{"compound": "CaSr4O5", "space_group": "I4/m", "system": "wavelength: 266, thickness: 2000, diameter: 50, bias: 3, gap: HSE06, bands: semilocal", "method": "a photodiode's simulation (drift-diffusion, with HSE06's gap and AMSET on r2SCAN's bands)", "QE at 266 nm [%]": 0.00, "bandwidth-efficiency product (BEP) [GHz]": 0.00}